copper (Cu) in Fm-3m, No. 225, (110)-oriented surface, 6.3 Å thick film | DFT-PBEsol | ⟨d_NN⟩: 2.463 Å | slab thickness between the outermost nuclei: 4.907 Å | shortest interatomic distance: 2.454 Å
MoSi4W, (100) film, film thickness ca. 8 Å, Miller indices {001} in the underlying tetragonal lattice, Al substitution at the outermost Si positions | DFT-PBEsol | ⟨d_NN⟩: 2.592 Å | vertical height h between the lowest and highest atoms: 6.599 Å | substituent–host NN distance in the slab: 2.627 Å
MnP-type PtGe in Pnma, (001) surface, 9.1 Å film | DFT-PBEsol | ⟨d_NN⟩: 2.485 Å | slab thickness between the outermost nuclei: 8.251 Å | shortest interatomic distance: 2.452 Å
Ca2AgGa in Amm2, (010) surface, 6.1 Å film | DFT-PBEsol | ⟨d_NN⟩: 2.866 Å | slab thickness between the outermost nuclei: 3.981 Å | shortest interatomic distance: 2.624 Å
α-gallium oxide, (0001)-oriented surface, 11.2 Å thick film | DFT-r2SCAN | ⟨d_NN⟩: 1.887 Å | slab thickness between the outermost nuclei: 9.243 Å | shortest interatomic distance: 1.779 Å
Bi2Ni3Sn2 in C2/m, No. 12, (001)-oriented surface, 10.4 Å thick film | DFT-PBEsol | ⟨d_NN⟩: 2.575 Å | slab thickness between the outermost nuclei: 8.739 Å | shortest interatomic distance: 2.449 Å
NbRu2Ta in P4/mmm, No. 123, (110)-oriented surface, 6.4 Å thick film | DFT-r2SCAN | ⟨d_NN⟩: 2.655 Å | slab thickness between the outermost nuclei: 4.470 Å | shortest interatomic distance: 2.607 Å
Cu2GaSr in R-3m, No. 166, (11-20)-oriented surface, 4.2 Å thick film | DFT-PBEsol | ⟨d_NN⟩: 2.580 Å | slab thickness between the outermost nuclei: 2.157 Å | shortest interatomic distance: 2.426 Å
AgBaO2, (001) film, about 9 Å thick, orientation given in the ordered crystal's axes, with magnesium in place of the outermost barium | DFT-PBE | ⟨d_NN⟩: 2.080 Å | vertical height h between the lowest and highest atoms: 6.944 Å | substituent–host NN distance in the slab: 1.928 Å
scotlandite (lead sulfite), (010)-oriented surface, 8.0 Å thick film | DFT-PBEsol | ⟨d_NN⟩: 1.736 Å | slab thickness between the outermost nuclei: 7.590 Å | shortest interatomic distance: 1.519 Å
delta-WN in P-6m2, (11-20) surface, 10.0 Å film | DFT-PBEsol | ⟨d_NN⟩: 2.137 Å | slab thickness between the outermost nuclei: 8.404 Å | shortest interatomic distance: 2.092 Å
AsGaP2Se6 in R3, No. 146, sheet, N = 4 layers | rVV10 | ⟨d_NN⟩: 2.386 Å | vertical height h between the lowest and highest atoms: 23.59 Å | average spacing between adjacent layers: 6.660 Å
lithium indium telluride (LiInTe2) in P3m1, No. 156, (11-20)-oriented surface, 9.0 Å thick film | DFT-PBEsol | ⟨d_NN⟩: 2.702 Å | slab thickness between the outermost nuclei: 7.785 Å | shortest interatomic distance: 2.624 Å
scheelite-type silver perrhenate, (001)-oriented surface, 11.3 Å thick film | DFT-r2SCAN | ⟨d_NN⟩: 1.876 Å | slab thickness between the outermost nuclei: 10.74 Å | shortest interatomic distance: 1.734 Å
HfSe4Zr in R-3m, No. 166, (11-20)-oriented surface, 7.4 Å thick film | DFT-r2SCAN | ⟨d_NN⟩: 2.640 Å | slab thickness between the outermost nuclei: 5.339 Å | shortest interatomic distance: 2.618 Å
Mo2SeTe3 in P21/m, sheet, 1 layer | rev-vdW-DF2 | ⟨d_NN⟩: 2.633 Å | vertical height h between the lowest and highest atoms: 3.704 Å | cell parameter a: 3.477 Å | b-axis length: 6.015 Å